formula & functional & remark & result \\
\hline
GaP/Al0.5Ga0.5P on GaP(110) & HSE06 with spin–orbit coupling & - & band offset CBM(second layer) − CBM(first layer) -0.309 eV; band offset VBM(first layer) − VBM(second layer) 0.291 eV; theoretical E_g(first layer) 2.22 eV; theoretical E_g(second layer) 2.20 eV \\
ZnO/Cd0.25Zn0.75O interface, strained to ZnO (0001) & HSE06 with spin–orbit coupling & - & band offset CBM(second layer) − CBM(first layer) -0.549 eV; theoretical E_g(first layer) 2.47 eV; theoretical E_g(second layer) 1.86 eV \\
GaAs0.4375Sb0.5625/In0.5Ga0.5As0.5Sb0.5 on InP(001) & HSE06 with spin–orbit coupling & - & band offset CBM(second layer) − CBM(first layer) -0.192 eV; band offset VBM(first layer) − VBM(second layer) -0.0922 eV; theoretical E_g(first layer) 0.693 eV; theoretical E_g(second layer) 0.409 eV \\
GaSb/In0.8125Ga0.1875As0.375Sb0.625 on In0.3125Ga0.6875Sb(001) & HSE06 with spin–orbit coupling & a layer has next to no gap & band offset CBM(second layer) − CBM(first layer) -0.458 eV; band offset VBM(first layer) − VBM(second layer) 0.182 eV; theoretical E_g(first layer) 0.296 eV; theoretical E_g(second layer) 0.0198 eV \\
In0.5625Al0.4375As/In0.625Ga0.375As interface, strained to InP (001) & HSE06 with spin–orbit coupling & - & band offset CBM(second layer) − CBM(first layer) -0.512 eV; band offset VBM(first layer) − VBM(second layer) -0.246 eV; theoretical E_g(first layer) 1.29 eV; theoretical E_g(second layer) 0.536 eV \\
NaTaO3/La0.5Bi0.5AlO3 interface, strained to NaTaO3 (001) & a dielectric-dependent hybrid with spin–orbit coupling & this method failed a lab check: barrier for electrons & band offset CBM(second layer) − CBM(first layer) 0.476 eV \\
In0.25Ga0.75As0.25Sb0.75/Al0.0625Ga0.9375Sb on GaSb(001) & HSE06 with spin–orbit coupling & - & band offset CBM(second layer) − CBM(first layer) 0.350 eV; band offset VBM(first layer) − VBM(second layer) -0.0328 eV; theoretical E_g(first layer) 0.323 eV; theoretical E_g(second layer) 0.640 eV \\
Zn0.25Mg0.75S0.6875Te0.3125/Zn0.25Mg0.75Se interface, strained to Zn0.25Mg0.75S0.6875Te0.3125 (001) & HSE06 with spin–orbit coupling & - & band offset CBM(second layer) − CBM(first layer) -0.118 eV; band offset VBM(first layer) − VBM(second layer) 0.591 eV; theoretical E_g(first layer) 2.66 eV; theoretical E_g(second layer) 3.14 eV \\
Hg0.5Cd0.5Te/Hg0.5Zn0.5Te interface, strained to CdTe (001) & HSE06 with spin–orbit coupling & - & band offset CBM(second layer) − CBM(first layer) 0.164 eV; band offset VBM(first layer) − VBM(second layer) -0.0861 eV; theoretical E_g(first layer) 0.425 eV; theoretical E_g(second layer) 0.503 eV \\
Si0.09375Ge0.90625/Si0.875Ge0.125 interface, strained to Si0.25Ge0.75 (110) & HSE06 with spin–orbit coupling & - & band offset CBM(second layer) − CBM(first layer) -0.396 eV; band offset VBM(first layer) − VBM(second layer) 0.526 eV; theoretical E_g(first layer) 0.771 eV; theoretical E_g(second layer) 0.901 eV \\
ZnSe/Hg0.5625Zn0.4375S on ZnSe(001) & HSE06 with spin–orbit coupling & - & band offset CBM(second layer) − CBM(first layer) -1.15 eV; band offset VBM(first layer) − VBM(second layer) 0.222 eV; theoretical E_g(first layer) 2.32 eV; theoretical E_g(second layer) 1.40 eV \\
β-AlGaO3/β-Al0.75Ga1.25O3 interface, strained to β-AlGaO3 (010) & a dielectric-dependent hybrid with spin–orbit coupling & - & band offset CBM(second layer) − CBM(first layer) -0.339 eV; theoretical E_g(first layer) 6.41 eV; theoretical E_g(second layer) 6.04 eV \\
AlAs0.9375Sb0.0625/Al0.5Ga0.5As0.875Sb0.125 interface, strained to InP (001) & HSE06 with spin–orbit coupling & - & band offset CBM(second layer) − CBM(first layer) 0.0852 eV; band offset VBM(first layer) − VBM(second layer) -0.320 eV; theoretical E_g(first layer) 1.56 eV; theoretical E_g(second layer) 1.32 eV \\
Al0.6875Ga0.3125As/AlAs0.625P0.375 interface, strained to In0.3125Al0.6875P (110) & HSE06 with spin–orbit coupling & - & band offset CBM(second layer) − CBM(first layer) -0.222 eV; band offset VBM(first layer) − VBM(second layer) 0.428 eV; theoretical E_g(first layer) 1.82 eV; theoretical E_g(second layer) 2.03 eV \\
In0.1875Al0.625Ga0.1875As/Al0.6875Ga0.3125As interface, strained to GaAs (001) & HSE06 with spin–orbit coupling & - & band offset CBM(second layer) − CBM(first layer) 0.0216 eV; band offset VBM(first layer) − VBM(second layer) 0.101 eV; theoretical E_g(first layer) 1.83 eV; theoretical E_g(second layer) 1.95 eV \\
Al0.9375Ga0.0625As0.3125P0.6875/Al0.0625Ga0.9375As interface, strained to GaAs (001) & HSE06 with spin–orbit coupling & - & band offset CBM(second layer) − CBM(first layer) 0.227 eV; band offset VBM(first layer) − VBM(second layer) -0.730 eV; theoretical E_g(first layer) 1.88 eV; theoretical E_g(second layer) 1.37 eV \\